Computed values

| Crystal | System | Functional | Remark | Thermodynamically stable charge state for EF at the In0.5Ga0.5As valence band maximum [e] | Stable defect charge state at EF = EC of In0.5Ga0.5As [e] |
|---|---|---|---|---|---|
| interstitial H near the interface of Al2O3 on In0.5Ga0.5As(110) | 0.1 Å into the In0.5Ga0.5As from interface 2, the lower (110) face of In0.5Ga0.5As against Al2O3, bonded to 1 As at charge +1, bonded to 1 Ga at charge -1 | HISS | one site in one model; shallow levels aren't counted; its depth differs with its charge | 1 | -1 |